Compound, Space group, Case, Theory, V/N [A^3/atom]
Ag2 S1 Se3 Y2, #8, at p = 2 GPa, PBEsol, 23
Al4 As1 P2 Sb1, #160, (0001) plane strained biaxially by +3%, r²SCAN+D3(BJ), 24